* Li₅BiMgSn₅O₁₆ (C222₁): DFT-r2SCAN incompressibility 93 GPa